{"compound": "hydroxylated rutile SnO2(110), with 4.7 terminal OH and 4.7 bridging OH per nm²", "system": "reaction O-H* + Sn(tBu)(NMe2)3 → O-Sn(tBu)(NMe2)2* + HNMe2 (first ligand exchange), 1.29 nm² cell", "method": "r²SCAN+rVV10", "remark": "sensitive to the slab's thickness", "zero-point vibrational contribution to ΔE_ads in the pre-reaction state [eV]": 0.03, "ΔZPE of reaction (separated reactants → separated products) [eV]": 0.01}